{"formula": "monoclinic zirconium(IV) oxide", "case": "Cl replacing O complexed with Mg replacing Zr, charge 0, spin 1/2, on the O site with 3 Zr at a mean 2.09 Å, about C1 symmetry, nucleus: Zr with 7 O at 2.05 to 2.33 Å, 2.15 Å from the atom with the most spin", "xc": "r2SCAN on HSE06 geometries", "remark": "this charge is never the stable one; the isotropic part lacks core polarization; in a test radical the isotropic part was over 25% off the all-electron value", "b(⁹¹Zr) (axial hf coupling, A∥ = a + 2b) [MHz]": 0.44}
{"formula": "ordered Hf₀.₅Zr₀.₅O₂", "sg": "Pc, no. 7", "case": "W replacing Hf complexed with an O interstitial, polar orthorhombic phase, Hf and Zr in alternate (001) planes, charge -1, spin 1/2, about C1 symmetry, nucleus: Zr with 7 O at 2.05 to 2.28 Å, 3.48 Å from the atom with the most spin", "xc": "DD-PBE0 on HSE06 geometries", "remark": "hardly checked against measurements for such a metal; the isotropic part lacks core polarization", "b(⁹¹Zr) (axial hf coupling, A∥ = a + 2b) [MHz]": -0.94}